When the band of the wag of NH2 bonded to Si (one mode per cell) at the reacting site after the step NH3(g) → NH2* + H* (at the two atoms of one dimer (bare Si and bare Si)) on clean 2×1-reconstructed Si(001) surface (2.4 nm² cell) is calculated with r2SCAN+rVV10 (remark: the product may have lower forms), the harmonic vibrational wavenumber ν̃ is 366 cm^-1.